Task: estimate the r²SCAN result for a (010)-oriented LaCrSe3 surface (space group No. 62) (3.9 Å thick film).
Answer: ionization energy 5.17 eV

Task: estimate the PET-OMat-S (machine-learned potential) result for Sr3Cu4Al2 (space group No. 12).
Answer: frequency of the lowest Γ-point optical mode (negative values denote imaginary frequencies) 62.35 cm⁻¹

Task: estimate the PBEsol result for the In_Si defect in Ba3Ga2Si2 (space group No. 12) (sublattice concentration 1/10) (remark: doubtful: it relaxed to a cell whose proportions differ from the given one's by over 8%).
Answer: density of states N(E) averaged over approximately EF ± 0.4 eV 0.552 states/eV per atom

Q: What does PET-OMat-S (machine-learned potential) give for FeCo5Al4 (space group P4/mmm)?
A: The frequency of the lowest Γ-point optical mode (negative values denote imaginary frequencies) is 100.5 cm⁻¹.